First-principles data

| Crystal | Symmetry | Case | Theory | Remark | Result | experiment |
|---|---|---|---|---|---|---|
| SrPdAgGe2 | I-4m2 | Ga substituting for Ge, 1 in 10 | TM | - | density of states N(E) averaged over approximately EF ± 0.4 eV 0.468 states/eV per atom | - |
| Hf7TiC8 | C2/m | Nb substituting for Hf (site 4 of 4), 1 in 14 | r²SCAN+SOC | doubtful: it includes the strain energy of another functional's geometry | energy of substitution 0.57 eV | - |
| LaRh2CoGa4 | #166 | neutral antisite Ga on the La sublattice, 32-atom cell, from the pure elements | r2SCAN | - | energy of formation 3.55 eV | - |
| ringwoodite (Mg2SiO4) | - | Pt at the Mg position, 1 in 16 | r2SCAN | - | calculated largest gap near EF 1.774 eV; calculated energy of the lowest unoccupied state relative to the highest occupied state 1.774 eV | undoped Mg2SiO4 (forsterite, Pnma): band gap = 8.4 eV (single crystal) |
| Ca3Sc2HfAs6 | #12 | (0 1 0) surface plane, 11.8 Å film | r²SCAN+SOC | - | calculated minimum direct energy gap 0.675 eV | - |
| Pt3Ni4 | #160 | - | PBEsol | - | minimum optical phonon frequency ω_min at the Γ point (imaginary modes negative) 43.58 cm^-1 | - |
| NiCu5Al6 | #65 | (0 1 0) surface plane, 6.2 Å film | r2SCAN | - | E_surf 1.04 J/m^2 | - |
| Ca2NbNi3As4 | #115 | neutral Ni vacancy defect (4-fold site), 30-atom cell | r2SCAN | - | average outward breathing displacement of the defect's nearest neighbours 0.085 Å; displacement d_max of the most displaced host atom 0.097 Å | - |